We ran RPBE on r2SCAN+rVV10 geometries on a shorted capacitor of polar (Pca21) Hf0.5Zr0.5O2 (001) between Mo(110) electrodes (8 cation planes thick, ordered alloy, bcc Mo strained to fit the film, single domain, polarization counted from cubic fluorite, with In in place of all the outermost cations and 1/2 O removed for each outermost cation at its top interface, polarized toward the top interface) (remark: not checked against measurements; an interface reacted) and found that its top-interface CBO shift from the stoichiometric-interface value is 0.77 eV.
When (0001)-oriented wurtzite Al0.67Sc0.33N between short-circuited titanium-terminated TiN(111) electrodes (8 cation planes thick, ordered alloy with zigzag chains of the rarer cation, rock-salt TiN strained to fit the film, abrupt single-domain model, with 1/3 N removed and 1/3 O added for each outermost cation at its top interface, polarized toward the top interface) is calculated with LDA on r2SCAN+rVV10 geometries (remark: not checked against measurements; the electrode is strained by up to 5.6%), the top-interface CBO shift from the stoichiometric-interface value is -0.84 eV.
When an MFM capacitor at V = 0 (film: Pca21 Hf0.5Zr0.5O2 (111), both electrodes: Ru (0001)) (6 cation planes thick, ordered alloy, hcp Ru strained to fit the film, abrupt single-domain model, polarization counted from cubic fluorite, with Sn in place of all the outermost cations at its top interface, polarized away from the top interface) is calculated with r2SCAN+rVV10 (remark: not checked against measurements; the film became distorted at an interface), the top-interface CBO shift from the stoichiometric-interface value is 0.67 eV.
We ran LDA on r2SCAN+rVV10 geometries on a shorted capacitor of polar (Pca21) ZrO2 (001) between Mo(110) electrodes (8 cation planes thick, bcc Mo strained to fit the film, abrupt single-domain model, polarization counted from cubic fluorite, with 1/2 O removed and 1/2 F added for each outermost cation at its top interface, polarized toward the top interface) (remark: not checked against measurements) and found that its top-interface CBO shift from the stoichiometric-interface value is 0.21 eV.
When a slab of Pca2_1 Hf0.5Zr0.5O2(111) in contact on both sides with the (111) surface of short-circuited iridium electrodes (6 cation planes thick, ordered alloy, fcc Ir strained to fit the film, abrupt single-domain model, polarization counted from cubic fluorite, with 1/2 O removed and 1/2 F added for each outermost cation at its top interface, polarized toward the top interface) is calculated with r2SCAN+rVV10 (remark: not checked against measurements), the top-interface CBO shift from the stoichiometric-interface value is -0.22 eV.